First-principles data

GeHfCSn (space group P3m1) by DFT-PBEsol -> density 7.897 g/cm³, mean distance to the nearest neighbour 2.351 Å, lattice constant a 3.455 Å, lattice constant c 23.30 Å, mean distance from the Hf site to its first shell of neighbours 2.114 Å
In4GaSb2As3 (space group R3m) by DFT-PBE -> density 5.309 g/cm³, mean distance to the nearest neighbour 2.688 Å, lattice constant a 4.447 Å, lattice constant c 54.62 Å, mean distance from the Sb site to its 4 nearest neighbours 2.792 Å
W2VSi6 (space group Fmmm) by DFT-PBE -> density 8.038 g/cm³, mean distance to the nearest neighbour 2.596 Å, lattice constant a 4.537 Å, lattice constant b 7.863 Å, lattice constant c 13.60 Å, mean distance from the V site to its 10 nearest neighbours 2.607 Å
ScMg2TaO6 (space group Pmm2) by DFT-PBEsol -> density 4.199 g/cm³, mean distance to the nearest neighbour 1.909 Å, lattice constant a 3.609 Å, lattice constant b 5.627 Å, lattice constant c 7.215 Å, mean distance from the Mg site to its first shell of neighbours 2.120 Å